Simulation summary

[rev-vdW-DF2] CH3CH(CH3)OH adsorbed on N/Ti-terminated TiN(100): shortest adsorbate-to-substrate O–Ti bond distance = 2.29 Å, C–C bond length in the adsorbate = 1.52 Å, length of the C–O bond in the adsorbed state = 1.46 Å
[rev-vdW-DF2] phenol adsorbed on bare C54-TiSi2(001), coverage 0.64 per nm², intact (remark: the thin slab distorts; the surface is metastable, as it has a lower form): shortest O(adsorbate)-Ti(surface) bond length = 2.21 Å
[r2SCAN+rVV10] H2O adsorbed on chlorinated rutile TiO2(110), with 2.6 terminal Cl and 2.6 bridging Cl per nm², coverage 0.87 per nm², intact: shortest O(adsorbate)-Ti(surface) bond length = 2.15 Å, shortest H···acceptor distance in an O-H···O hydrogen bond from the adsorbate = 2.14 Å, largest-magnitude change in O-H bond length on adsorption (signed) = 0.022 Å